Computed values

At the HSE06 level, Mg on Zn's site next to a vacancy of Zn in wurtzite ZnO [P63mc] (charge +1, spin 3/2, about Cs symmetry, nucleus: Zn with 4 O at 1.94 to 2.01 Å, 2.01 Å from the atom with the most spin, mean of 2 alike) (remark: the isotropic part lacks core polarization) shows a principal component of A(⁶⁷Zn) with the smallest absolute value of -4.86 MHz, a ⁶⁷Zn principal hyperfine coupling constant (intermediate in magnitude) of -7.10 MHz and a largest-magnitude principal value of the ⁶⁷Zn hyperfine tensor of -7.22 MHz. At the HSE06 level, substitutional Rh on the Ga site in InGaZnO<sub>4</sub> [P2/m] (Ga and Zn ordered in rows, charge +1, spin 1/2, about Cs symmetry, nucleus: Zn with 4 O at 1.96 to 2.06 Å, 3.42 Å from the atom with the most spin, mean of 2 alike) (remark: the isotropic part lacks core polarization) shows a principal component of A(⁶⁷Zn) with the smallest absolute value of 3.18 MHz, a ⁶⁷Zn principal hyperfine coupling constant (intermediate in magnitude) of 3.24 MHz and a largest-magnitude principal value of the ⁶⁷Zn hyperfine tensor of 6.20 MHz.